DFT results

ZrSeTe, V_Se⁰ in a sheet, supercell size: 36 atoms; HSE (remark: doubtful); work function: 4.75 eV
Y8RuCu2(110) surface in No. 12, d_slab = 9.6 Å; HSE; work function: 2.96 eV
Ca3PtAl3Sn2(10-10) surface in No. 189, d_slab = 6.3 Å; GGA-PBEsol; work function: 3.57 eV
TiRh2, (010)-oriented film, slab thickness of about 12 Å; GGA-PBEsol; work function: 4.92 eV
SbP in P-1, sheet, 1 layer; rVV10 (remark: doubtful); work function: 4.55 eV
Ir (iridium) in No. 194, (0001) facet, d_slab = 4.4 Å; WC; work function: 5.54 eV; vs measured: Ir (fcc, Fm-3m): work function 5.27 eV (298 K)
Hf3SnSe8 in No. 10, 2D sheet, 2-layer-thick film; optB86b-vdW; work function: 5.87 eV
MgLa3Al2 in P4/mmm, (110) surface, 7.9 Å film; GGA-PBEsol; work function: 3.22 eV
RuRhAl2(110) surface in No. 225, d_slab = 10.5 Å; MVS; work function: 4.74 eV
MgNi6In5(100) surface in No. 12, d_slab = 6.5 Å; GGA-PBEsol; work function: 4.57 eV
VNi2Ge, (010) film, about 8 Å thick (on the ordered crystal's own axes), with Co for the outermost Ni; HSE; work function: 4.61 eV
ZrCu2Ga(110) surface in No. 225, d_slab = 6.5 Å; HSE; work function: 4.37 eV
Pt3Cu(10-10) surface in No. 166, d_slab = 4.7 Å; N12; work function: 5.31 eV
HfSb2 (hafnium diantimonide) in No. 140, (101) facet, d_slab = 9.0 Å; optB88-vdW; work function: 4.86 eV
Sc2ZnAl2(100) surface in No. 127, d_slab = 9.8 Å; LDA; work function: 3.58 eV
RbK2PtO4(100) surface in No. 119, d_slab = 9.5 Å; r2SCAN+D3(BJ)-ATM; work function: 4.55 eV
TiMnRuSn(110) surface in No. 216, d_slab = 6.5 Å; r²SCAN (remark: doubtful); work function: 4.36 eV
HfTi4C2N3(001) surface in No. 12, d_slab = 19.3 Å; TM; work function: 3.75 eV
PdCuAl2(110) surface in No. 225, d_slab = 10.6 Å; GGA-PBEsol; work function: 4.73 eV
Ti3Zr2C2N3(100) surface in No. 12, d_slab = 4.5 Å; vdW-DF-cx; work function: 3.66 eV
IrRh3Cu3(0001) surface in No. 176, d_slab = 4.3 Å; r2SCAN+SOC; work function: 5.07 eV
Ta2V2CN3 in P3m1, (11-20) surface, 7.8 Å film; GGA-PBEsol; work function: 4.00 eV
NbAu in Cmme, (100) surface, 3.6 Å film; r2SCAN+D3(BJ); work function: 4.26 eV
CrRh2(0001) surface in No. 194, d_slab = 12.7 Å; r2SCAN+rVV10; work function: 4.61 eV